We ran RPBE//rev-vdW-DF2 on the elementary step CH3N(CH)CH2* + * → CH3N(C)CH2* + H* on Mo(110) (remark: not checked against measurements) and found that its reaction energy (each species adsorbed separately) is -0.37 eV.